First-principles data

Ti3TaGe2 (space group P-3m1) by WC => atomic volume 15.5 Å3/atom
InGa2AlP3Sb (space group Cm) by GGA-PBEsol => atomic volume 23.4 Å3/atom